Simulation summary

Task: estimate the SCAN+rVV10 result for Ag2Hg6BiSbO12 (R-3).
Answer: computed energy gap 0.6 eV

Q: What does MS2 give for YCu4Ga2 (I4/mmm, #139)?
A: The average DOS within approximately ±0.4 eV of the Fermi level is 0.323 states/eV per atom.

Task: estimate the r²SCAN result for Zr4GeC2As (P-6m2).
Answer: cell length a 3.419 Å, lattice parameter c 13.07 Å, crystallographic density D_x 6.730 g/cm3, average distance from each atom to its closest neighbor 2.459 Å and min. internuclear distance 2.336 Å

Task: estimate the SOGGA result for the (110) Ti3Co2Cu surface (P4/mmm, #123) (8.3 Å thick layer) (remark: doubtful: it includes the strain energy of another functional's geometry).
Answer: γ_surf 2.1 J/m²

Q: What does PET-OMat-S+D3(BJ) (machine-learned potential) give for a neutral Al vacancy (site 2 of 3) in In4GaAl3N8 (Cm) (32-atom cell, from the pure elements) (remark: doubtful: the cell, or its vacuum, may be too small for this result)?
A: The formation enthalpy is 8.7 eV.

Q: What does HISS+SOC give for the (001) Y2Pt2In3 surface (C2/m, #12) (13.6 Å thick layer) (remark: doubtful: it includes the strain energy of another functional's geometry)?
A: The γ_surf is 1.2 J/m².

Q: What does r²SCAN give for Al_Ge in a sheet of GeS (1 out of 16)?
A: The cell length a is 3.466 Å, the thickness between the outermost atoms is 2.387 Å, the average distance from the dopant site to its 3 nearest neighbors is 2.275 Å and the per-atom area change ΔA/A_0 is 0.537 %.

Task: estimate the PET-MAD-S 1.6 (machine-learned potential) result for the (11-20) Ti3AgS6 surface (R-3, #148) (5.8 Å thick layer).
Answer: γ_surf 0.5 J/m²

Q: What does r²SCAN give for the (010) BaCo2Ga5 surface (Immm, #71) (10.3 Å thick layer)?
A: The average distance from each atom to its closest neighbor is 2.449 Å, the height difference between the highest and lowest nuclei in the film is 9.174 Å and the min. internuclear distance is 2.238 Å.

Q: What does GGA-PBEsol give for the (110) surface of rock-salt GaTe (Fm-3m) (4.1 Å film)?
A: The γ_surf is 0.3 J/m².

Q: What does r²SCAN give for Ta3V3RhNi (R3, #146)?
A: The bulk modulus B is 222 GPa.

Task: estimate the GGA-PBEsol result for Sc3Rh2In3 (P-62m).
Answer: average DOS within approximately ±0.4 eV of the Fermi level 0.618 states/eV per atom

Q: What does GGA-PBEsol give for Cu4GaFe3S8 (C2, #5) (remark: not the ground state; doubtful: it relaxed to a cell whose proportions differ from the given one's by over 8%)?
A: The volume per atom is 18 Å³/atom.

Task: estimate the HSEsol result for the (100) MgNiO3 surface (Pnma, #62) (10.2 Å thick layer).
Answer: computed minimum direct band gap 1.149 eV

Q: What does HSE give for Ag_Pd in PdNi3GeSi3 (R3, #146) (1 out of 4)?
A: The average DOS within approximately ±0.4 eV of the Fermi level is 0.284 states/eV per atom.

Task: estimate the vdW-DF-C09 result for Pd4Se7S (P3m1) (remark: doubtful: it includes the strain energy of another functional's geometry).
Answer: enthalpy of mixing ΔH_mix from the P-3m1 end members PdSe2 and PdS2 3.191 meV per atom

Q: What does AM05 give for neutral In_P (next to 1 P) in InGaP2 (R-3m, #166) (relative to the pure elements, supercell of 32 atoms) (remark: doubtful: it includes the strain energy of another functional's geometry)?
A: The formation enthalpy is 1.4 eV.

Q: What does mBEEF give for Mg3LaY2Ir3 (Amm2, #38)?
A: The computed energy gap is 0.0 eV.

Q: What does GGA-PBEsol give for Sc_Hf in HfTiTe4 (Imma, #74) (1 out of 4)?
A: The energy of substitution is -0.6 eV.

Task: estimate the GGA-PBEsol result for Ag2Cu7 (C2/m, #12).
Answer: average DOS within approximately ±0.2 eV of the Fermi level 0.284 states/eV per atom

Q: What does LDA give for Pt_Rh in Li3RhH4 (Cmcm, #63) (1 out of 8) (remark: doubtful: it includes the strain energy of another functional's geometry)?
A: The energy of substitution is -0.3 eV.

Q: What does HLE17 give for Sr4SeTe3 (Cmmm, #65)?
A: The hole effective mass m_h* harmonically averaged over directions is 0.509 mₑ.

Q: What does PBEsol+DMFT give for Ti substituting for Zn (site 1 of 3) in 6H-ZnS (P63mc) (1 in 18)?
A: The largest paramagnetic-state d-shell local moment at long times is 1.909 μB and the largest equal-time local magnetic moment of any d shell is 2.088 μB.

Q: What does HSE give for Se_I (next to 2 Ca and 1 Sr) in a sheet of Sr2CaI6 (1 out of 18)?
A: The electron affinity is 5.0 eV.